Computed values

At the transition-state theory on ωB97M-V//r²SCAN+rVV10 level, MoO2Cl2 adsorbed on a full inhibitor layer of (dimethylamino)trimethylsilane (bound by SiMe3(NMe2) + H* → SiC3H9* + C2H7N; 2.5 per nm²) on (101) surface of α-cristobalite SiO2 with 4.9 single Si-OH groups per nm² (1.63 nm² cell, gas at 10 Pa) (remark: not checked against measurements; with estimated vibrations) shows a log10(θ) at adsorption-desorption equilibrium for the intact molecule, 400 °C, reactions ignored of -10.2.